Computed values

isolated iridium adatom on the (100) surface of copper subjected to 3% tensile biaxial strain / PBEsol (remark: the same calculation in r2SCAN+rVV10 missed its lab check on metal adatoms) / adatom adsorption energy E$_{ads}$ (gas-phase atom as zero, negative if bound): -5.873 eV